First-principles data

compound & system & functional & remark & result \\
\hline
otherwise H-covered Si(110) & band of the bend of SiH bonded to Ge and two Si (2 modes per cell) at the reacting site before the step SiH2Cl* → SiH* + HCl(g) (at two bonded surface atoms (Ge-SiH2Cl and Ge-H)), 1.3 nm² cell & GGA-PBEsol & not checked against measurements; rough, from few k-points & IR intensity per cell summed over both in-plane directions 470 km/mol \\
β-Si3N4(0001) (NH2: 6.0 nm⁻², NH: 6.0 nm⁻²) & band of the N-H stretch of weakly hydrogen-bonded NH bonded to two Si (one mode per cell) at the reacting site after the step N-H* + Si(nPr)Cl3 → N-Si(nPr)Cl2* + HCl, A_cell = 1.5 nm² & r²SCAN+rVV10 & not checked against measurements; the product may have lower forms & I_IR per cell (E ⊥ surface) 13 km/mol \\
(101)-oriented alpha-cristobalite SiO2 with 4.9 Q3 Si-OH surface sites per nm² & band of the antisymmetric C-H stretch of CH3 bonded to N (the lower in wavenumber of 2 such; 5 modes per cell) at the reacting site before the step O-Hf(C5H5)(NMe2)2* → O-HfH(C5H5)(NMe2)* + MeN=CH2 (earlier: HfCp(NMe2)3 binds at O-H and loses NMe2 as HNMe2), A_cell = 1.6 nm² & rev-vdW-DF2 & not checked against measurements & I_IR per cell (E ⊥ surface) 42 km/mol \\
hydroxyl-terminated α-Al2O3(0001) (15.3 μ-OH/nm²) & band of the bend of OH bonded to two Al (the highest in wavenumber of 3 such; one mode per cell) at the reacting site before the step O-H* + SiMe2(NMe2)2 → O-SiMe2(NMe2)* + HNMe2, A_cell = 1.4 nm² & rev-vdW-DF2 & not checked against measurements & I_IR per cell (E ⊥ surface) 2.3 km/mol \\